DFT results

crystal, space group, system, theory, remark, result
α-cristobalite SiO2(101) slab bearing 4.9 single silanols (≡Si-OH) per square nanometer of surface, -, "gain peak (mostly the bend of OH bonded to Si) in the infrared difference spectrum (after less before, reacting groups only, field normal to the surface, 20 cm-1 line width) of the step O-SiMe3* + SiH2(NEt2)2 → O-SiH2(NEt2)* + SiMe3(NEt2) (earlier: SiMe3(NMe2) binds at O-H and loses NMe2 as HNMe2), 1.6 nm² cell", r2SCAN+rVV10, not checked against measurements; the product may have lower forms, "infrared intensity gained (per cell, as that of one line of the same height) 48 km/mol"
amorphous In-Zn oxide (In:Zn = 1:2), -, "O atom (bonded to 4 In; 2.73 Å from the defect) at interstitial H (charge -1; as a hydroxyl; nearest metals Zn at 2.4 Å, Zn at 2.4 Å, In at 2.6 Å, In at 2.7 Å and Zn at 2.7 Å)", HSE06 on r2SCAN geometries, "such values missed their lab check; a learned potential made the glass; it may ionize in a larger cell; metals trap two of the electrons, and in HSE06 such forms are almost never as stable as charge +1; includes a lasting rearrangement of the glass", quadrupole coupling C_Q of ¹⁷O -3.50 MHz
"fluorinated monoclinic HfO2(001), with 7.6 bridging F per nm²", -, "C atom (in C5HF6O2; bonded to H and 2 C) of reacted hexafluoroacetylacetone (enol) (split into C5HF6O2 (on Hf) and H (on O)), coverage 0.95 per nm²", r2SCAN ΔSCF on r2SCAN+rVV10 geometries, "its lab check passed, but had no case like this; one of several forms of this termination; the surface is metastable, as it has a lower form; other products may be lower", "core-level C 1s binding energy (from the vacuum level of the adsorbate-free surface, calibrated to one measured line) 290.69 eV"
the reaction HCOOH* → HCO* + OH* on Ir(111) precovered with 1.9 hfac per nm², -, "1.61 nm² cell, hfac: hexafluoroacetylacetonate", r2SCAN+rVV10//rev-vdW-DF2, "not checked against measurements; the layer rearranges into a higher form than its reference, and a lower one may exist", reaction energy (each species adsorbed separately) -0.03 eV
"surface reaction Zr(CH3)2* → Zr(CH2)(CH3)* + H* over ZrSi2(021), Si-terminated, axes c < a < b", -, -, r2SCAN+rVV10//rev-vdW-DF2, the same calculation in rev-vdW-DF2 missed its lab check, activation barrier from the adsorbed reactant 0.78 eV
zinc blende Si0.5Ge0.5, No. 216, "W at an interstitial site (W_i), an ordered alloy, charge +1, spin 1/2, about C3v symmetry, nucleus: Si with 4 Ge at 2.40 to 2.41 Å, 6.04 Å from the atom with the most spin, mean of 3 alike", hybrid DFT (HSE06), sensitive to the k-mesh, net spin on the atom (in its Voronoi cell) 0.007 electrons; net s spin on the atom (in its PAW sphere) 0.001 electrons; net p spin on the atom (in its PAW sphere) 0.003 electrons
amorphous In-Ga-Zn-O (In:Ga:Zn = 1:3:6), -, "Zn atom (bonded to 5 O; 3.21 Å from the defect) at an O vacancy (charge 0; the missing O was bonded to 1 Ga and 3 Zn; nearest metals Zn at 1.5 Å, Ga at 2.2 Å, Zn at 2.4 Å, Zn at 2.6 Å and Ga at 3.1 Å)", DFT (r2SCAN), not checked against measurements; a learned potential made the glass; it may ionize in a larger cell; with the core hole its sign may differ, initial-state Zn 1s binding-energy shift (relative to its element's mean in the defect-free film) 0.20 eV; initial-state Zn 1s binding-energy shift (relative to the same atom without the defect) 0.03 eV
SiO2 on (001) silicon (model 3), -, "added N atom (bonded to 2 H at 1.00 to 1.01 Å and 1 Si at 1.71 Å; 0.2 Å into the amorphous SiO2 from the interface) at a Si dangling bond (backed by three Si, a centre of the Pb family) with added NH2 (charge 0; 0.1 Å into the amorphous SiO2 from the interface) in a stack", HSE06 ΔSCF, atoms' shifts narrowly missed their lab check; one small model of the interface, "core-level N 1s binding energy (from the valence band maximum of Si, calibrated to one measured line) 397.27 eV"
amorphous In-Ga-Zn oxide (In:Ga:Zn = 3:1:1), -, "O atom (bonded to 3 In and 1 Ga; 3.95 Å from the defect) at an O vacancy with one H 2.9 Å away (charge -1; as H on metal; the missing O was bonded to 2 In, 1 Ga and 1 Zn; the metals nearest to the vacant site are Ga at 1.4 Å, In at 2.0 Å, In at 2.2 Å, Zn at 2.4 Å and Ga at 3.2 Å)", LAK on r2SCAN geometries, "such values missed their lab check; a learned potential made the glass; the structure isn't a minimum in HSE06; it may ionize in a larger cell; metals trap two of the electrons, and in HSE06 such forms are almost never as stable as charge +1", quadrupole coupling C_Q of ¹⁷O -1.54 MHz
"Si(OEt)4 adsorbed on hydroxylated bixbyite In2O3(111), with 3.4 bridging OH per nm²", -, "coverage 0.56 per nm², intact", r2SCAN+rVV10, not checked against measurements, adsorption energy (negative if bound) -2.01 eV
the reaction Rh(EtCp)(cod)* → Rh(cyclo[C(CHCH3)CHCHCHCH])(cod)* + H* on Rh(211) precovered with 11.2 H per nm², -, "1.78 nm² cell, cod: 1,5-cyclooctadiene", harmonic transition-state theory on optB88-vdW//rev-vdW-DF2, "the same calculation in rev-vdW-DF2 missed its lab check on clean surfaces' barriers; an adsorbate's ring lies on the surface, and has nearly left its metal; may be too fast, as any rise to the separated fragments isn't counted", log10 of the forward rate constant in s⁻¹ (200 °C) 6.1; log10 of the forward rate constant in s⁻¹ (300 °C) 7.3; log10 of the forward rate constant in s⁻¹ (400 °C) 8.1
"Hf(NMe2)4 adsorbed on TiN(111), with a full layer of F in the places of the next N", -, "coverage 1.08 per nm², intact", r2SCAN+rVV10, an idealized termination, deformation energy of the surface 0.01 eV; deformation energy of the adsorbate 0.18 eV; interaction energy of the deformed adsorbate and surface -0.85 eV; nonlocal dispersion term of the adsorption energy -0.75 eV
"BaZrO3 (perovskite, 8 f.u.) with 1 Zn-for-Zr and 2 Nb-for-Zr substitutions", -, "lowest arrangement found, stress-free, space group P4/m, pseudocubic axes a ≤ b ≤ c", DFT (LDA), the same calculation in PBEsol on the r2SCAN+rVV10 structure missed its lab check, optical permittivity along a 5.11; optical permittivity along b 5.07; optical permittivity along c 5.07
Pca21 ZrO2 with Se replacing 3.12% of the anions, -, "stress-free, Zr32O62Se2 cell, uniform polarization reversal with oxygen crossing the cation planes, through Pbcm", DFT-PBEsol, not checked against measurements, "switching barrier 81.9 meV per formula unit; energy of the reversed state relative to the start, with the dopants left in place 0.2 meV per formula unit; spontaneous polarization (half the charge switched along c) 56.1 μC/cm²"
monoclinic ZrO2, -, "pair made of Cl incorporated on the O sublattice and F at an interstitial site (Cl_O–F_i), charge -1, spin 1/2, on the O site with 3 Zr at a mean 2.09 Å, about C1 symmetry, nucleus: Cl with 4 Zr at 2.48 to 2.85 Å, 5 O at 2.54 to 2.82 Å and 1 F at 2.55 Å, part of the defect, 2.48 Å from the atom with the most spin", hybrid DFT (HSE06), the isotropic part lacks core polarization; in a test radical the isotropic part was over 25% off the all-electron value, principal ³⁵Cl hyperfine value (smallest in size) -3.52 MHz; principal ³⁵Cl hyperfine value (middle in size) -3.78 MHz; principal ³⁵Cl hyperfine value (largest in size) -5.26 MHz
ZB GaAs, -, "pair made of Si incorporated on the As sublattice and a vacant As site (Si_As–Va_As), charge +1, spin 1/2, about Cs symmetry, nucleus: Ga with 4 As at 2.45 to 2.48 Å, 4.03 Å from the atom with the most spin", hybrid DFT (HSE06), this charge is never the stable one; the isotropic part lacks core polarization, principal ⁶⁹Ga hyperfine value (smallest in size) 57.5 MHz; principal ⁶⁹Ga hyperfine value (middle in size) 58.8 MHz; principal ⁶⁹Ga hyperfine value (largest in size) 71.3 MHz
ZrSiO4, I41/amd, C on Zr's site, DD-RSH-CAM, -, "distance from the C atom to its nearest neighbour, O (charge +4) 1.27 Å; displacement of the C atom from the lattice site (charge +4) 1.52 Å; distance from the C atom to its nearest neighbour, O (charge +3) 1.26 Å; displacement of the C atom from the lattice site (charge +3) 1.55 Å; distance from the C atom to its nearest neighbour, O (charge +1) 1.26 Å; displacement of the C atom from the lattice site (charge +1) 1.49 Å"
SiO2 film on Si3N4, -, N atom (bonded to 3 Si at 1.69 to 1.80 Å; 2.8 Å from the defect's centre; 1.5 Å into the amorphous Si3N4 from the interface) at an N dangling bond (backed by two Si) with Se in place of the N (charge 0; 4.2 Å into the amorphous Si3N4 from the interface) in a stack, PBEsol ΔSCF on HSE06 geometries, atoms' shifts narrowly missed their lab check; one small model of the interface, core-level N 1s binding-energy shift (relative to the mean line inside the amorphous Si3N4 without the defect) -0.07 eV; initial-state part of the N 1s shift (relative to the mean line inside the amorphous Si3N4 without the defect) -0.11 eV; final-state (screening) part of the N 1s shift (relative to the mean line inside the amorphous Si3N4 without the defect) 0.04 eV
cyclo[C(CH3)CHCCHCH] adsorbed on Al-terminated D023-ZrAl3(110), -, -, optB88-vdW//rev-vdW-DF2, the same calculation in rev-vdW-DF2 missed its lab check, formation energy (against CH4(g) and H2(g)) 5.78 eV
non-crystalline Ga-Zn oxide of metal composition Ga:Zn = 1:1, -, "O atom (bonded to 2 Ga and 1 Zn; to 1 Ga and 2 Zn without the defect; 3.66 Å from the defect) at an O vacancy (charge +2; the missing O was bonded to 4 Zn; nearest metals Zn at 2.3 Å, Zn at 2.5 Å, Zn at 2.7 Å, Zn at 2.7 Å and Ga at 3.3 Å)", HSE06 on r2SCAN geometries, such values missed their lab check; a learned potential made the glass, quadrupole coupling C_Q of ¹⁷O 4.10 MHz
MoH2Cp2 adsorbed on Mo(110) precovered with 11.4 NH per nm², -, 1.75 nm² cell, optB88-vdW//rev-vdW-DF2, "the same calculation in rev-vdW-DF2 missed its lab check on clean surfaces; it may split as it lands; an adsorbate's ring lies on the surface, and has nearly left its metal; an adsorbed state may be short-lived; it binds differently on the clean surface", change in adsorption energy from the clean surface (positive if weaker) 3.45 eV
amorphous form of ZrF4, -, "ligand transfer F* + SiHCl(CH3)2 → Cl* + SiHF(CH3)2, which hands Cl to a top Zr atom (originally bonded to 6 F), 1.39 nm² cell", transition-state theory on ωB97M-V//r2SCAN+rVV10, r2SCAN+rVV10 missed its lab check on barriers; one site of one small amorphous model, "log10 of the rate of crossing the barrier in s⁻¹ (from the gas at 1 Torr, per free site, 150 °C) -1.1; log10 of the rate of crossing the barrier in s⁻¹ (from the gas at 1 Torr, per free site, 250 °C) -0.8; log10 of the rate of crossing the barrier in s⁻¹ (from the gas at 1 Torr, per free site, 350 °C) -0.6; log10 of the rate constant of crossing the barrier in s⁻¹ (from the adsorbed state, 150 °C) 2.9; log10 of the rate constant of crossing the barrier in s⁻¹ (from the adsorbed state, 250 °C) 4.7; log10 of the rate constant of crossing the barrier in s⁻¹ (from the adsorbed state, 350 °C) 5.9"
reaction Ru(C6H6)(tmm)* → Ru(cyclo[CCHCHCHCHCH])(tmm)* + H* on Ru(0001) precovered with 10.1 H per nm², -, "1.59 nm² cell, tmm: trimethylenemethane", harmonic transition-state theory on RPBE//rev-vdW-DF2, "the barrier may be too high, as the path starts above the reactants' lowest state; the search may have missed a lower arrangement of the layer; may be too fast, as any rise to the separated fragments isn't counted; the reactant is unbound in this method, so this means little", log10 of the forward rate constant in s⁻¹ (200 °C) 8.6; log10 of the forward rate constant in s⁻¹ (300 °C) 9.4; log10 of the forward rate constant in s⁻¹ (400 °C) 9.9
"partially Cl-substituted Ge(110):H (one H per top Ge atom, 6.6 H nm⁻² exchanged for Cl)", -, "removal of one surface atom as GeCl4(g), 1.36 nm² cell", RPBE//r2SCAN+rVV10, not checked against measurements; an upper bound, "removal energy (at the easiest site found, with any ligands taken from the surface) 0.76 eV"
β-Si3N4(0001) with NH2 and NH coverages of 6.0 and 6.0 nm⁻², -, "band of the bend of CH bonded to two C (mixed with the C-C stretch of CH bonded to two C; the 2nd highest in wavenumber of 9 such; one mode per cell) at the reacting site after the step N-H* + SiPh(OMe)3 → N-SiPh(OMe)2* + MeOH, 1.5 nm² cell", DFT-PBEsol, such values missed their lab check in r2SCAN+rVV10; the product may have lower forms, harmonic wavenumber 1413 cm-1
alpha-Al2O3, No. 167, "pair made of Ge incorporated on the Al sublattice and La incorporated on the Al sublattice (Ge_Al–La_Al), charge +2, spin 1/2, about C1 symmetry, nucleus: O with 4 Al at 1.84 to 1.98 Å, 2.74 Å from the atom with the most spin", hybrid DFT (HSE06), -, isotropic ¹⁷O hyperfine coupling a -4.15 MHz; axial ¹⁷O hyperfine coupling b (A∥ = a + 2b) -4.84 MHz; quadrupole coupling eQVzz/h of ¹⁷O 2.22 MHz; field-gradient asymmetry η 0.59; net spin on the atom (in its Voronoi cell) 0.026 electrons; net s spin on the atom (in its PAW sphere) 0.001 electrons
2D In2S3 monolayer of the α-In2Se3 structure type, -, "in a form with sixfold metals and the middle anion off-centre, on the polar form's lattice", r2SCAN+rVV10, not checked against measurements, energy relative to the polar form -25.54 meV per 5-atom cell
hydroxyl-covered hexagonal La2O3(0001) bearing 10.0 OH groups per square nanometer, -, "surface O atom (bonded to H and 3 La, and to Hf of the adsorbate; donating an H bond to O; 0.1 Å below the adsorbate-free surface's top heavy atom) beside the adsorbed product of the step O-Hf(NMe2)3* + H2O → O-Hf(NMe2)2(OH)* + HNMe2 (earlier: Hf(NMe2)4 binds at O-H and loses NMe2 as HNMe2), coverage 0.83 per nm²", PBEsol ΔSCF on r2SCAN+rVV10 geometries, "its lab check passed, but had no case like this; one of several forms of this termination; the surface is metastable, as it has a lower form; the substrate's O line converged slowly; the product may have lower forms; a little less sure, as it converged slowly", core-level O 1s binding-energy shift (relative to the substrate's own line) 1.89 eV
Ge–Sn bond oxidation by peracetic acid in water (GeH2(OH)–SnH3 cluster model of GeSn), -, "3 further explicit waters, etchant at 1 mol/L, one-step oxidation", r2SCAN-D4/SMD//B3LYP-D4, this method missed its lab check; another saddle is lower in this method, "Gibbs energy barrier at 25 °C (largest rise from the reactants or any minimum reached first) 87.7 kJ/mol; log10 of the Eyring rate per bond in s⁻¹ (25 °C, 1 mol/L of etchant) -2.6"
beta-Ga2O3, C2/m, "K on Ga's site, on the Ga site with 6 O neighbours at a mean 2.00 Å, net spin 1 μB at charge +1 and 0 μB at charge 0", hybrid DFT (HSE06), the same atoms are lower as another defect; the host also self-traps holes; such energies were too low in their lab check, vertical photoionization energy (hole release from charge +1) 2.38 eV
bare Co(0001) facet, -, "reaction H2O → OH* + H* (dissociative adsorption), 0.84 nm² cell", r2SCAN+rVV10, not checked against measurements, adsorption energy before reaction (negative if bound) -0.54 eV; reaction energy (from the separated reactants to the product) -1.45 eV
clean RuAl(110) surface, -, "C atom (bonded to H and 2 C, and to Ru of the surface; one of 3 alike) of intact adsorbed CoCp2, coverage 1.00 per nm²", PBEsol ΔSCF on r2SCAN+rVV10 geometries, "not checked against measurements; partly dissociated, with a bond stretched by over 18%; may be in another magnetic state; at best metastable, as a reacted form is lower", "core-level C 1s binding-energy shift (relative to C bonded to 4 H in gaseous CH4, after adding the adsorbate-free surface's work function) -1.97 eV"